Calculated properties

WInOI4 (C2/m) was studied in r2SCAN+rVV10, where its average distance from the I site to its first coordination shell equals 2.732 Å.